Calculated properties

Task: estimate the HSE06 result for AgLaCoAl2 (space group P4/mmm, no. 123) (remark: doubtful: it includes the strain energy of another functional's geometry).
Answer: formation energy from the elements -0.16 eV/atom

Task: estimate the rVV10 result for LiSO3F (space group C2/m) (+0.75% biaxial strain in the (001) plane).
Answer: elastic strain energy 0.240 meV/atom and mean in-plane stress (negative in compression) 0.400 GPa

Task: estimate the PBEsol result for Zn5SSe4 (space group I-4m2).
Answer: Debye temperature ΘD from the average sound velocity 287.0 K

Task: estimate the r2SCAN+D3(BJ)-ATM result for Rb2AgRhH6 (space group P-3m1, no. 164) (ε_biax = -1.5% in the (0001) plane).
Answer: elastic strain energy 1.152 meV/atom and mean in-plane stress (negative in compression) -0.798 GPa

Task: estimate the PBEsol result for K2Na2HgAs2 (space group R-3m) (remark: doubtful).
Answer: relative permittivity εr (electronic contribution, averaged over directions) 5.668 and n∞ (orientational average) 2.381

Task: estimate the PBEsol result for BeAu2SnS4 (space group I-4, no. 82) (remark: without LO-TO splitting).
Answer: highest-frequency Γ mode without LO–TO splitting 514 cm-1

Q: What does LDA (VWN) give for V2Ni3 (space group I4/mmm, no. 139) (with the lattice vectors of V2Pd3)?
A: The density of states within about 0.2 eV of the Fermi energy is 1.316 states/eV per atom.

Q: What does PBEsol give for Ba2ScO3F (space group P4/nmm) (-1.6% uniaxial strain along [001])?
A: The cell volume per atom is 16.2 A^3/atom.

Task: estimate the PET-OMAD-S (machine-learned potential) result for CaPt3Ga4 (space group P4/mmm, no. 123).
Answer: modulus of rigidity (Hill average) 16.87 GPa, Young's modulus E in the Hill approximation 48.07 GPa, elastic modulus C11 117.5 GPa, elastic modulus C12 90.58 GPa, elastic modulus C13 108.4 GPa and elastic modulus C33 146.9 GPa

Q: What does PBEsol give for HfSi2GeS8 (space group Cmm2, no. 35)?
A: The cell volume per atom is 18.8 A^3/atom.

Task: estimate the PBEsol result for Be2CdZnSe4 (space group Amm2, no. 38).
Answer: formation energy from the elements -0.65 eV/atom

Task: estimate the r²SCAN result for HfZrO4 (hafnium zirconate) (space group Pmn21, no. 31) (+3% strain along [100], no Poisson relaxation).
Answer: average nearest-neighbor distance 2.128 angstrom, shortest center-to-vertex distance in the Hf coordination polyhedron 2.100 angstrom and largest Hf–ligand distance in the first coordination shell 2.668 angstrom

Q: What does HSE06 give for AgCo2Al3 (space group P4/mmm, no. 123)?
A: The formation energy from the elements is -0.30 eV/atom.

Q: What does HSE06+D3 give for S (sulphur) (space group Cmme, no. 67) (at p = 4 GPa)?
A: The largest S–ligand distance in the first coordination shell is 1.853 angstrom and the volume change is -21.66 %.

Task: estimate the HSE06 result for SrPtGe3 (space group I4mm, no. 107) (uniaxial strain ∥ [001]: +1.2%).
Answer: cell volume per atom 20.6 A^3/atom

Task: estimate the r²SCAN result for Zn6HgSe3Te4 (space group R3m, no. 160) (with the lattice vectors of Cd6HgSe3Te4).
Answer: lowest optical phonon frequency at Γ (imaginary shown as negative) 18.94 cm-1